{"compound": "bcc bismuth", "method": "r2SCAN+SOC", "electronic DOS g(E_F) [states/eV per atom]": 0.656, "mean Fermi speed [10⁵ m/s]": 11.51}
{"compound": "palladium cadmium antimonide (Pd3Cd3Sb2)", "space_group": "Pm", "system": "+3% equibiaxial strain in (010), other strain components zero", "method": "DFT-LDA", "electronic DOS g(E_F) [states/eV per atom]": 0.426, "ΔE vs. the undeformed cell [meV per atom]": 22.11, "mean in-plane normal stress in the tension-positive convention [GPa]": 5.735}
{"compound": "TaV2MoCN3", "space_group": "P3m1", "system": "+1.2% biaxial strain in the (0001) plane", "method": "DFT (PBEsol)", "electronic DOS g(E_F) [states/eV per atom]": 0.282}
{"compound": "Fe-Co-Ni compound Fe2CoNi", "space_group": "P4/mmm", "method": "rev-vdW-DF2", "electronic DOS g(E_F) [states/eV per atom]": 1.130, "mean Fermi speed [10⁵ m/s]": 2.953, "spin polarization ratio near the Fermi energy [%]": -35.14, "maximum local spin moment [μ_B]": 2.479}
{"compound": "PbRuO3", "space_group": "Pm-3m", "system": "at 2.5 GPa", "method": "DFT (PBE)", "electronic DOS g(E_F) [states/eV per atom]": 0.487, "spin polarization ratio near the Fermi energy [%]": -11.08, "maximum local spin moment [μ_B]": 1.175}
{"compound": "Ni-Cd compound Ni3Cd4", "space_group": "C2/m", "method": "optB86b-vdW", "electronic DOS g(E_F) [states/eV per atom]": 0.625}
{"compound": "lead bismuth vanadium oxide (Pb2BiVO6)", "space_group": "P4/mmm", "system": "pressurized to 12 GPa", "method": "r2SCAN meta-GGA", "remark": "not the ground state; doubtful", "electronic DOS g(E_F) [states/eV per atom]": 0.220}
{"compound": "B1 Ni6 Sn2", "space_group": "P-62m", "method": "r2SCAN meta-GGA", "electronic DOS g(E_F) [states/eV per atom]": 0.456}
{"compound": "GaSc3SeTe5", "system": "sheet", "method": "DFT (PBEsol)", "remark": "doubtful", "electronic DOS g(E_F) [states/eV per atom]": 0.300}
{"compound": "Fe4 Ge1 Si3", "space_group": "R3", "method": "AM05", "electronic DOS g(E_F) [states/eV per atom]": 0.893, "spin polarization ratio near the Fermi energy [%]": 3.76, "maximum local spin moment [μ_B]": 0.124}
{"compound": "Re1 S2 Se2 W1", "space_group": "P-6m2", "system": "under uniaxial strain of -1% in the [1-100] direction", "method": "DFT-LDA", "electronic DOS g(E_F) [states/eV per atom]": 0.329}
{"compound": "Hf-Nb-Ni compound HfNbNi2", "space_group": "P4/mmm", "method": "DFT (PBEsol)", "remark": "doubtful", "electronic DOS g(E_F) [states/eV per atom]": 1.138}
{"compound": "HfZrN", "space_group": "Cmmm", "system": "-2.4% biaxial strain in the (100) plane", "method": "r2SCAN+rVV10", "electronic DOS g(E_F) [states/eV per atom]": 0.403}
{"compound": "VO2", "space_group": "Fm-3m", "method": "DFT (PBE)", "electronic DOS g(E_F) [states/eV per atom]": 0.650, "mean Fermi speed [10⁵ m/s]": 1.327, "spin polarization ratio near the Fermi energy [%]": 100, "maximum local spin moment [μ_B]": 1.106}
{"compound": "La2NiZnS6", "space_group": "R-3", "method": "DFT (PBE)", "electronic DOS g(E_F) [states/eV per atom]": 0.431}
{"compound": "Ni2Ag3Cu2Ga", "space_group": "Pmmm", "method": "r2SCAN meta-GGA", "electronic DOS g(E_F) [states/eV per atom]": 0.283}